When a neutral interstitial boron atom in Ti₃SiCN in P3̄m1 (supercell size: 48 atoms, reference: pure elements) is calculated with SCAN+rVV10 (remark: doubtful: it includes the strain energy of another functional's geometry), the formation energy E_f is 0.89 eV. We ran PET-OMat-S (machine-learned potential) on a neutral titanium-on-indium antisite defect in InWTi₂ in P4/mmm (supercell size: 32 atoms, reference: pure elements) and found that its formation energy E_f is 0.90 eV.